First-principles data

compound, space group, method, result
In2SiF8, C2/m, r2SCAN+rVV10, number of electrons in occupied 5s states per In atom 0.9; occupied In 5s band centre relative to the VBM -3.71 eV; number of electrons in occupied 5p states per In atom 0.7; occupied In 5p band centre relative to the VBM -4.03 eV; number of electrons in occupied 3p states per Si atom 0.6; occupied Si 3p band centre relative to the VBM -6.37 eV
V3(P2O7)2, P21/c, r2SCAN+U, number of electrons in occupied 3d states per V atom 3.2; normalized first moment of the occupied V 3d projected density of states about EF -2.67 eV; number of electrons in occupied 3p states per P atom 1.0; normalized first moment of the occupied P 3p projected density of states about EF -7.96 eV; number of electrons in occupied 2p states per O atom 4.8; normalized first moment of the occupied O 2p projected density of states about EF -5.77 eV
C22H28MgN2O10, P-1, r2SCAN+rVV10, number of electrons in occupied 2p states per O atom 4.9; occupied O 2p band centre relative to the VBM -3.50 eV
SrCoF5, C2/c, r2SCAN+U, number of electrons in occupied 3d states per Co atom 6.6; occupied Co 3d band centre relative to the VBM -4.19 eV; number of electrons in occupied 2p states per F atom 5.7; occupied F 2p band centre relative to the VBM -1.91 eV
EuLi2SiS4, "I-42m, #121", DFT-r2SCAN, number of electrons in occupied 5d states per Eu atom 1.3; number of electrons in occupied 4f states per Eu atom 7.0; occupied Eu 4f band centre relative to the VBM -0.05 eV; number of electrons in occupied 3p states per Si atom 2.2; number of electrons in occupied 3p states per S atom 4.9; occupied S 3p band centre relative to the VBM -4.28 eV
AlCaIO6, "P-31c, #163", DFT-r2SCAN, number of electrons in occupied 3p states per Al atom 0.7; occupied Al 3p band centre relative to the VBM -3.60 eV; number of electrons in occupied 5p states per I atom 1.4; occupied I 5p band centre relative to the VBM -5.69 eV; number of electrons in occupied 2p states per O atom 5.1; occupied O 2p band centre relative to the VBM -2.01 eV
PuV3O9, C2/c, r2SCAN+U, number of electrons in occupied 6d states per Pu atom 1.1; occupied Pu 6d band centre relative to the VBM -4.78 eV; number of electrons in occupied 5f states per Pu atom 5.1; occupied Pu 5f band centre relative to the VBM -0.48 eV; number of electrons in occupied 3d states per V atom 2.9; occupied V 3d band centre relative to the VBM -5.31 eV
GdSi3N5, "P2_12_12_1, #19", DFT-r2SCAN, number of electrons in occupied 2p states per N atom 4.5; occupied N 2p band centre relative to the VBM -3.06 eV
K3Er(SO4)3, Pc, DFT-r2SCAN, number of electrons in occupied 3p states per K atom 6.0; occupied K 3p band centre relative to the VBM -10.99 eV; number of electrons in occupied 5d states per Er atom 1.2; occupied Er 5d band centre relative to the VBM -4.01 eV; number of electrons in occupied 3p states per S atom 1.2; occupied S 3p band centre relative to the VBM -5.97 eV
Mo2Ta3B6, "Cmmm, #65", DFT-r2SCAN, number of electrons in occupied 5d states per Ta atom 3.9; normalized first moment of the occupied Ta 5d projected density of states about EF -4.18 eV; number of electrons in occupied 4d states per Mo atom 5.2; normalized first moment of the occupied Mo 4d projected density of states about EF -3.71 eV; number of electrons in occupied 2p states per B atom 2.5; normalized first moment of the occupied B 2p projected density of states about EF -5.71 eV
Rh6RuV, "P4/mmm, #123", DFT-r2SCAN, number of electrons in occupied 3d states per V atom 3.7; normalized first moment of the occupied V 3d projected density of states about EF -2.34 eV; number of electrons in occupied 4d states per Ru atom 7.1; normalized first moment of the occupied Ru 4d projected density of states about EF -3.28 eV; number of electrons in occupied 4d states per Rh atom 8.2; normalized first moment of the occupied Rh 4d projected density of states about EF -3.23 eV
ZnPtVTi, "F-43m, #216", DFT-r2SCAN, number of electrons in occupied 3d states per Ti atom 3.0; normalized first moment of the occupied Ti 3d projected density of states about EF -2.65 eV; number of electrons in occupied 3d states per V atom 4.0; normalized first moment of the occupied V 3d projected density of states about EF -2.10 eV; number of electrons in occupied 5d states per Pt atom 9.0; normalized first moment of the occupied Pt 5d projected density of states about EF -4.56 eV
AlGaCa, "C2/m, #12", DFT-r2SCAN, number of electrons in occupied 4s states per Ga atom 1.2; normalized first moment of the occupied Ga 4s projected density of states about EF -6.83 eV; number of electrons in occupied 4p states per Ga atom 2.7; normalized first moment of the occupied Ga 4p projected density of states about EF -2.80 eV; number of electrons in occupied 3p states per Al atom 2.4; normalized first moment of the occupied Al 3p projected density of states about EF -3.00 eV
AmCe5N6, "C2/m, #12", DFT-r2SCAN, number of electrons in occupied 5d states per Ce atom 1.6; normalized first moment of the occupied Ce 5d projected density of states about EF -2.74 eV; number of electrons in occupied 4f states per Ce atom 1.0; normalized first moment of the occupied Ce 4f projected density of states about EF -1.10 eV; number of electrons in occupied 6d states per Am atom 1.4; normalized first moment of the occupied Am 6d projected density of states about EF -2.57 eV
RhDy2Si3, "P6_3/mmc, #194", DFT-r2SCAN, number of electrons in occupied 5d states per Dy atom 2.2; normalized first moment of the occupied Dy 5d projected density of states about EF -2.76 eV; number of electrons in occupied 4d states per Rh atom 8.4; normalized first moment of the occupied Rh 4d projected density of states about EF -2.80 eV; number of electrons in occupied 3p states per Si atom 2.9; normalized first moment of the occupied Si 3p projected density of states about EF -3.53 eV
NiLiCs2I6, "P-3m1, #164", r2SCAN+U+rVV10, number of electrons in occupied 5p states per Cs atom 6.0; normalized first moment of the occupied Cs 5p projected density of states about EF -7.46 eV; number of electrons in occupied 3d states per Ni atom 8.5; normalized first moment of the occupied Ni 3d projected density of states about EF -3.68 eV; number of electrons in occupied 5p states per I atom 5.5; normalized first moment of the occupied I 5p projected density of states about EF -1.45 eV
PdAg2Cs3F9, "P-3m1, #164", DFT-r2SCAN, number of electrons in occupied 5p states per Cs atom 5.9; occupied Cs 5p band centre relative to the VBM -6.66 eV; number of electrons in occupied 4d states per Ag atom 9.7; occupied Ag 4d band centre relative to the VBM -1.97 eV; number of electrons in occupied 4d states per Pd atom 7.9; occupied Pd 4d band centre relative to the VBM -3.86 eV
Ga2NiHf, "Cmcm, #63", DFT-r2SCAN, number of electrons in occupied 4p states per Ga atom 2.4; normalized first moment of the occupied Ga 4p projected density of states about EF -4.06 eV
AlInCa2S5, "Cmc2_1, #36", DFT-r2SCAN, number of electrons in occupied 5s states per In atom 0.9; occupied In 5s band centre relative to the VBM -5.79 eV; number of electrons in occupied 5p states per In atom 1.6; number of electrons in occupied 3p states per Al atom 1.7; number of electrons in occupied 3p states per S atom 5.0; occupied S 3p band centre relative to the VBM -1.89 eV
Ca3AsCl3, "Pm-3m, #221", r2SCAN+rVV10, number of electrons in occupied 4s states per As atom 1.7; occupied As 4s band centre relative to the VBM -9.16 eV; number of electrons in occupied 4p states per As atom 5.1; occupied As 4p band centre relative to the VBM -0.93 eV; number of electrons in occupied 3p states per Cl atom 5.8; occupied Cl 3p band centre relative to the VBM -4.30 eV
PdRbTeO6, "P312, #149", DFT-r2SCAN, number of electrons in occupied 5p states per Te atom 1.2; normalized first moment of the occupied Te 5p projected density of states about EF -5.05 eV; number of electrons in occupied 2p states per O atom 4.9; normalized first moment of the occupied O 2p projected density of states about EF -2.44 eV
CON6 (carbonyl azide), "Pnma, #62", r2SCAN+rVV10, number of electrons in occupied 2p states per C atom 1.7; occupied C 2p band centre relative to the VBM -6.35 eV; number of electrons in occupied 2p states per O atom 4.6; occupied O 2p band centre relative to the VBM -2.75 eV; number of electrons in occupied 2p states per N atom 2.9; occupied N 2p band centre relative to the VBM -4.67 eV
WBiO4F, "C2/m, #12", DFT-r2SCAN, number of electrons in occupied 2p states per O atom 4.8; occupied O 2p band centre relative to the VBM -2.20 eV; number of electrons in occupied 2p states per F atom 5.6; occupied F 2p band centre relative to the VBM -2.52 eV
BaTcP2O8, "C2/m, #12", DFT-r2SCAN, number of electrons in occupied 5p states per Ba atom 6.0; occupied Ba 5p band centre relative to the VBM -11.41 eV; number of electrons in occupied 4d states per Tc atom 4.7; occupied Tc 4d band centre relative to the VBM -3.50 eV; number of electrons in occupied 3p states per P atom 1.0; occupied P 3p band centre relative to the VBM -6.18 eV